B2S3 in Ama2 by optB86b-vdW → magnetization M 0.0 Bohr magnetons per atom
KFeSi4O10 in P21212 by r2SCAN+U → magnetization M 0.0 Bohr magnetons per atom
YFe2Si2 in I4/mmm by r2SCAN → magnetization M 1.0 Bohr magnetons per atom
AgCu2SbS4 in I-42m by r2SCAN+rVV10 → magnetization M 0.0 Bohr magnetons per atom
Ca23CeW7PoO48 in P-1 by r2SCAN → magnetization M 0.0 Bohr magnetons per atom
Ta4SeS in P4/nmm by r2SCAN+D4 → magnetization M 0.0 Bohr magnetons per atom
LaHg11 in I41/amd by r2SCAN → magnetization M 0.0 Bohr magnetons per atom
GaGeS2 in P-3m1 by r2SCAN+D4 → magnetization M 0.0 Bohr magnetons per atom
BiMg2O2(PO4) in Cmcm by r2SCAN+rVV10 → magnetization M 0.0 Bohr magnetons per atom
La2AlMoO6 in P21/c by r2SCAN+U → magnetization M 0.0 Bohr magnetons per atom
SrGa2Te4 in Cccm by r2SCAN+rVV10 → magnetization M 0.0 Bohr magnetons per atom
Lu3RhS6 in Fdd2 by r2SCAN+rVV10 → magnetization M 0.0 Bohr magnetons per atom
Bi2O3 in I213 by r2SCAN → magnetization M 0.0 Bohr magnetons per atom
Ta6Au5C4 in P63/mmc by r2SCAN → magnetization M 0.0 Bohr magnetons per atom
CsRh3PtGe3 in Cmmm by r2SCAN → magnetization M 0.0 Bohr magnetons per atom
Li5Ga4Al11O10N10 in Pmc21 by HSE06 → magnetization M 0.0 Bohr magnetons per atom
Y3PdAu in R3 by r2SCAN → magnetization M 0.0 Bohr magnetons per atom
Sb3SeS3 in P-1 by r2SCAN+D4 → magnetization M 0.0 Bohr magnetons per atom
Ta6C2NCl6 in C2/m by r2SCAN+rVV10 → magnetization M 0.0 Bohr magnetons per atom
(CO2)5(BCl3) in R3 by r2SCAN+rVV10 → magnetization M 0.0 Bohr magnetons per atom
W4Co15 in P63/m by r2SCAN → magnetization M 0.6 Bohr magnetons per atom
GaAlP2 in I-42d by r2SCAN+rVV10 → magnetization M 0.0 Bohr magnetons per atom
Al4Si4C7 in R-3m by r2SCAN → magnetization M 0.0 Bohr magnetons per atom
Sr8Ca7AuO16 in C2/m by r2SCAN0 → magnetization M 0.0 Bohr magnetons per atom